[the study of doping limits (r2SCAN, against HSE06's band edges)] BaAu2O4 [Cmmm, orthorhombic]: E_pin(p-type) − E_VBM = 0.82 eV, n-type Fermi-level limit below EC = -0.09 eV
[the study of doping limits (r2SCAN+rVV10, against HSE06's band edges)] Ga4Se3S [P6_3mc, hexagonal]: E_pin(p-type) − E_VBM = -0.98 eV